Computed values

| Formula | Space group | Case | Method | Remark | Result |
|---|---|---|---|---|---|
| otherwise H-terminated 4H-SiC(000-1) | - | reaction SiH2Cl* + H* → SiH2* + HCl(g) (elimination from an adsorbed fragment; the group's Cl leaves with the other site's H, and its Si atom bonds to that site) at two neighbouring top atoms (C-SiH2Cl and C-H), 0.98 nm² cell | rev-vdW-DF2//r2SCAN+rVV10 | not checked against measurements | reaction energy ΔE with the products at infinite separation 2.73 eV; reaction energy (to the adsorbed products, before desorption) 2.43 eV; ΔE for desorption of the volatile product 0.30 eV |
| monoclinic HfO2 | P21/c, No. 14 | H_i-F_i associate, net spin 0 μB at charge 0 and 1 μB at charge -1 | r2SCAN meta-GGA | one charge is never the lowest (negative U); one charge would lose its carrier to a band | total mass-weighted distortion ΔQ (0/-1) 1.86 amu^½ Å; maximum atomic displacement between charge states 0 and -1 0.15 Å |